Calculated properties

gas-phase oxidative addition Ru(cymene) + H2S → RuH(cymene)(SH), cymene: p-cymene by ωB97X-D3(BJ) => separation in the product of the sulfur and hydrogen atoms whose bond was cleaved 2.66 Å, Mayer's bond order for the ruptured sulfur-hydrogen bond in the reaction product 0.04, new Ru–S bond length in the product 2.24 Å, MBO of the newly formed Ru–S bond in the product 1.15, new Ru–H bond length in the product 1.61 Å, MBO of the newly formed Ru–H bond in the product 0.91
the gas-phase oxidative addition Rh(Me-amd)(CO)2 + H2S → RhH(Me-amd)(SH)(CO)2, Me-amd: N,N'-dimethylacetamidinate by ωB97X-D3(BJ) (remark: a species has a lower, rearranged form) => separation in the product of the sulfur and hydrogen atoms whose bond was cleaved 2.80 Å, Mayer's bond order for the ruptured sulfur-hydrogen bond in the reaction product 0.03, new Rh–S bond length in the product 2.35 Å, MBO of the newly formed Rh–S bond in the product 0.94, new Rh–H bond length in the product 1.56 Å, MBO of the newly formed Rh–H bond in the product 0.87